Calculated properties

1. orthorhombic SnTe (Pnma): vdW-DF3-opt2 D_calc 6.42 g/cc, energy above the lowest-energy combination of other phases 28 meV/atom; vs measured: SnTe (Fm-3m): density = 6.5 g/cm³
2. YAs15O24 (Pm): r2SCAN, without spin-orbit coupling, over all directions electron band mass 1.45 m_0
3. trigonal Na4Ti5O12 (P-3): hybrid DFT (HSE06) theoretical min. direct gap 4.26 eV
4. monoclinic Y5Te7 (C2/m): DFT (r2SCAN) D_calc 5.43 g/cc, energy above the lowest-energy combination of other phases 12 meV/atom, cohesion energy 4.72 eV per atom, density of states at the Fermi energy 0.27 per eV per atom
5. Bi4As2Se3 (P-3m1): r2SCAN+rVV10 modulus of elasticity in shear 20 GPa, Young's modulus E 52 GPa
6. orthorhombic Sc3ZrN4 (Cmmm), (201) surface plane: DFT (r2SCAN) r2SCAN-calculated energy of nondissociative adsorption of H2 -0.10 eV
7. RbPd4S2 (P42/mnm): DFT (r2SCAN) theoretical VBM–CBM gap 0.00 eV
8. orthorhombic Y2GaSn (Amm2): r2SCAN+rVV10 E_form -0.85 eV per atom
9. orthorhombic Sr4Ga3Ge (Pmm2), (001) surface plane: RPBE RPBE ΔE_ads(*N) -0.14 eV
10. trigonal K2Hg6Sn (P-3m1): r2SCAN+rVV10 D_calc 9.28 g/cc, energy above the lowest-energy combination of other phases 9 meV/atom, cohesion energy 1.31 eV per atom, density of states at the Fermi energy 0.40 per eV per atom
11. Cu7AgP16 (P1): DFT (r2SCAN) E_form -0.14 eV per atom
12. monoclinic LaBi3Te6 (P2_1/m), neutral vacancy on the bismuth sublattice (V_Bi), bismuth-rich environment: DFT (r2SCAN) defect formation enthalpy ΔH_f 1.60 eV
13. tetragonal BaCuTe2 (P4/nmm), (113) surface plane: r2SCAN+rVV10 specific surface energy 0.47 J/m2
14. monoclinic Y2O2(O2) (C2/m): HSE06, of the electrons alone, at long wavelengths refr. index 1.904, linear birefringence 0.116
15. tetragonal Ir4Al (I4/m): DFT (r2SCAN) modulus of elasticity in shear 153 GPa, Young's modulus E 394 GPa
16. Ag16BeAl8B7S31F (P1), no spin: B3LYP average volume per atom 19.6 Å^3/atom
17. Ca7SnGe16O40 (Cm): r2SCANh average volume per atom 10.8 Å^3/atom
18. hexagonal ZrPtAl (P-62m): DFT (r2SCAN) average volume per atom 17.7 Å^3/atom
19. AuCu3-type UGe3, (111) surface plane: DFT (r2SCAN) r2SCAN-calculated energy of nondissociative adsorption of H2O -0.76 eV
20. Mg2ZnTe3 (Cc): hybrid DFT (HSE06) theoretical min. direct gap 2.93 eV
21. Hf3ZrN2 (Pm), (102) surface: DFT (r2SCAN) specific surface energy 2.02 J/m2
22. tetragonal WCr2 (I4/mmm), (103) surface plane, treated as non-magnetic: DFT (r2SCAN) specific surface energy 3.45 J/m2
23. orthorhombic Cu2ZnSiS4 (Pmn2_1), neutral vacancy on the sulfur sublattice (V_S): hybrid DFT (HSE06) vacancy-induced change in total magnetic moment 0.00 μ_B
24. tetragonal BeZnSi2P4 (I-4): DFT (r2SCAN) theoretical VBM–CBM gap 1.56 eV